First-principles data

According to r2SCAN, the recoil ejection of HfF from the surface of a-HfO2, initially bare, with O swapped for 2 F at 2.5 nm⁻² (outward-normal kick to the whole HfF group incl. shared ligands, 3 Hf-O, 3 Hf-F and 1 F-Hf bonds to the surface, Hf 2.83 Å below the highest atom, 1.19 nm² cell, 0 K) (remark: a learned potential made the glass) has a mean Bader charge of the F bonded to it (before the kick) of -0.76 e, a mean Bader charge of the Hf bonded to it (before the kick) of 2.67 e and a mean Bader charge of the O bonded to it (before the kick) of -1.26 e.
At the r2SCAN+rVV10 level, polar orthorhombic (Pca21) ZrO2 with Ca on 6.25% of the cation sites and compensating vacancies on 3.12% of the O sites ((001) film at 0% biaxial strain, one quasi-random Zr30Ca2O62 cell, uniform polarization reversal through the tetragonal structure) (remark: not checked against measurements; the polar phase is strongly distorted; the reversed state isn't stable) shows a barrier to reach the tetragonal phase of 5.9 meV per formula unit.
According to optB86b-vdW on r2SCAN geometries, Re replacing Mo in MoC in P-6m2 (remark: not checked against measurements) has a solution energy (against bulk Re and bulk Mo) of 0.05 eV.
According to harmonic transition-state theory on r2SCAN+rVV10//rev-vdW-DF2, the reaction Hf(N(CH3)2)4(NH3)* → Hf(N(CH3)2)4(NH2)* + H* on Hf/N-terminated HfN(100) (remark: the same calculation in rev-vdW-DF2 missed its lab check on barriers; further bonds break past the saddle) has a log10 of the forward rate constant in s⁻¹ (200 °C) of 0.1, a log10 of the forward rate constant in s⁻¹ (300 °C) of 2.4, a log10 of the forward rate constant in s⁻¹ (400 °C) of 4.0 and a log10 of the backward rate constant in s⁻¹ (300 °C, per site at unit coverages) of -18.6.
According to DD-PBE0 on r2SCAN geometries, palladium interstitial in hydrogenated silicon nitride glass (SiN:H), 20 at.% hydrogen (mean of per-cell minimum-energy sites) (remark: not checked against measurements; the glass is a bond-switching model; the guest binds to a flaw of the glass in some cells) has a transition level above valence band (+2/+1) of 1.70 eV, a transition level above valence band (+1/0) of 2.49 eV and a transition level above valence band (0/-1) of 4.14 eV.
According to r2SCAN+rVV10, the band of the C-C stretch of CH2 bonded to C and Si (mixed with the C-C stretch of CH3 bonded to C; rock of CH3 bonded to C; one mode per cell) at the reacting site after the step O-H* + O-Si(nPr)Cl2* → (O)2Si(nPr)Cl* + HCl (earlier: Si(nPr)Cl3 binds at O-H and loses Cl as HCl) on amorphous SiO2 slab bearing 4.1 OH per square nanometer of surface (supercell cross-section 1.5 nm²) (remark: one small patch, and a learned potential made the glass; the product may have lower forms) has a mean length of the stretching bonds of 1.535 Å, a Cartesian force constant between the bond's two atoms (along the bond) of 16.4 eV/Å² and a share of the named motion in the band of 31 %.
According to r2SCAN+rVV10, a surface Ti atom (bonded to 5 O, and to O of the adsorbate; 0.7 Å below the adsorbate-free surface's top heavy atom) beside intact adsorbed H2O on clean anatase-TiO2(101) slab (coverage = 0.86/nm2) has a shortest bond length Ti-O of 1.82 Å, a longest bond length Ti-O of 2.07 Å and a bond length Ti-O (to the adsorbate) of 2.25 Å.
At the r2SCAN level, W replacing Al in corundum (Al2O3) (total spin moment of 1 μB in the -2 charge state and 0 μB in the -3 charge state) (remark: one charge is never the lowest (negative U); a lower state was found; such values missed their lab check) shows a relaxation energy (charge -2, from the geometry of charge -3) of 1.68 eV and a relaxation energy (charge -3, from the geometry of charge -2) of 1.54 eV.
According to HISS, a Ga vacancy near the SiO2 interface on both polar faces of GaN (0.6 Å into the GaN from interface 1, the Ga face, (0001), of GaN against SiO2, at a site bonded to 3 N + 1 O, Fermi level at the VBM of GaN, against α-Ga) (remark: one site in one model; includes a wider rearrangement of the stack; not converged with the cell's size; a hybrid's energy for a metal is a doubtful reference; not checked against measurements) has a formation energy (charge +3) of -0.08 eV.
According to DD-RSH-CAM + a hydrogenic model with r2SCAN's band mass, Si replacing Al in ordered AlSb0.75As0.25 in P-43m (atomically ordered alloy) (remark: spin-orbit coupling matters here, and is left out; this method missed its lab check) has a transition level above valence band (+1/0) of 1.45 eV and a transition level below conduction band (+1/0) of 0.02 eV.
At the PBEsol on HSE06 geometries level, an O vacancy with added 2 H (charge 0; 0.6 Å into the amorphous HfO2 from the interface; nearest its centre are H at 0.8 Å, H at 1.1 Å and Hf at 1.9 Å) in a stack of a-HfO2/a-SiO2 stack (remark: atoms' shifts narrowly missed their lab check; one small model of the interface; includes a wider rearrangement of the stack) shows an initial-state O 1s binding-energy shift caused by the defect (one atom 3.0 Å from the defect's centre, the lower in value of 2 sorts there) of -0.05 eV, an initial-state O 1s binding-energy shift caused by the defect (one atom 3.0 Å from the defect's centre, the higher in value of 2 sorts there) of 0.10 eV, an initial-state O 1s binding-energy shift caused by the defect (one atom 3.1 Å from the defect's centre, the 3rd highest in value of 3 sorts there) of -0.30 eV, an initial-state O 1s binding-energy shift caused by the defect (mean over 2 atoms 3.1 Å from the defect's centre, the 2nd highest in value of 3 sorts there) of -0.04 eV, an initial-state O 1s binding-energy shift caused by the defect (one atom 3.1 Å from the defect's centre, the highest in value of 3 sorts there) of 0.30 eV and an initial-state O 1s binding-energy shift caused by the defect (one atom 3.3 Å from the defect's centre) of 0.32 eV.
At the r2SCAN+rVV10 level, the reaction SiH2(g) + H* → SiH3* (insertion in a surface bond) at a surface N atom on H-terminated GaN(000-1) (θ_H = 0.75 ML, cell area 1.05 nm²) (remark: not checked against measurements) shows an activation barrier (from the adsorbed state) of 2.93 eV and a reverse barrier of 3.35 eV.
According to B3LYP-D4/C-PCM with no outer waters, [Mn(CH2N5)(OH)(H2O)4]⁰(aq) (distorted octahedral, sextet, ligand bound by 1 ring N; ligand, in any protonation state: 5-aminotetrazolate) has a highest harmonic wavenumber of 3834 cm-1.
At the DD-RSH-CAM + a hydrogenic model with r2SCAN's band mass level, Br replacing Te in tellurobismuthite (Bi2Te3) (Wyckoff 3a site, 6-fold coordinated by Bi, mean neighbour distance 3.27 Å) (remark: spin-orbit coupling matters here, and is left out; this method missed its lab check) shows a transition level above valence band (+1/0) of 0.70 eV and a transition level below conduction band (+1/0) of 0.00 eV.
At the one-shot HSE06 on r2SCAN+rVV10 orbitals and geometries level, a free-standing (011) film of 12 cation layers cut from polar orthorhombic (Pca21) ZrO2 (polar axis c, bare) (remark: not checked against measurements) shows an energy of the crystal that it was cut from relative to the bulk monoclinic (P21/c) phase of 62.4 meV per cation.
At the PBEsol level, the band of the in-plane vibration of H bonded to three Ru (2 modes per cell) at the reacting site before the step Cl* + H* → HCl (earlier: HCl dissociates at a bond to H) on bare Ru(0001) (1.0 nm² cell) (remark: not checked against measurements) shows an infrared intensity (per cell, field normal to the surface) of 0.0 km/mol.